- rhombohedral V3Mn4Ge [R-3m]: PBEsol+DMFT largest lasting magnetic moment of any d shell in the paramagnetic regime 0.680 Bohr magnetons, largest instantaneous d-shell moment m_inst 2.165 Bohr magnetons, quasiparticle mass renormalisation 1.713
- cubic NbPt3 [Pm-3m], ε_[001] = -1.5%, uniaxial: PBEsol+DMFT largest lasting magnetic moment of any d shell in the paramagnetic regime 0.361 Bohr magnetons, largest instantaneous d-shell moment m_inst 1.741 Bohr magnetons, quasiparticle mass renormalisation 1.172
- orthorhombic MnFeSn [Pnma], under biaxial strain of -1.2% in the (001) plane: PBEsol+DMFT largest lasting magnetic moment of any d shell in the paramagnetic regime 2.837 Bohr magnetons, largest instantaneous d-shell moment m_inst 3.158 Bohr magnetons
- trigonal FeRuPd2 [P3m1]: PBEsol+DMFT largest lasting magnetic moment of any d shell in the paramagnetic regime 1.878 Bohr magnetons, largest instantaneous d-shell moment m_inst 2.466 Bohr magnetons
- NbRu4Co3 [Cmm2], at 1.5 GPa: PBEsol+DMFT largest lasting magnetic moment of any d shell in the paramagnetic regime 0.340 Bohr magnetons, largest instantaneous d-shell moment m_inst 1.719 Bohr magnetons, quasiparticle mass renormalisation 1.438
- tetragonal Sc2IrRuCo4C2 [I4/mmm]: PBEsol+DMFT largest lasting magnetic moment of any d shell in the paramagnetic regime 0.333 Bohr magnetons, largest instantaneous d-shell moment m_inst 1.482 Bohr magnetons, quasiparticle mass renormalisation 1.688
- FeInO4 [I41md]: PBEsol+DMFT largest lasting magnetic moment of any d shell in the paramagnetic regime 2.911 Bohr magnetons, largest instantaneous d-shell moment m_inst 3.176 Bohr magnetons
- orthorhombic Hf2Fe2Zn [Immm]: PBEsol+DMFT largest lasting magnetic moment of any d shell in the paramagnetic regime 0.353 Bohr magnetons, largest instantaneous d-shell moment m_inst 1.765 Bohr magnetons, quasiparticle mass renormalisation 1.357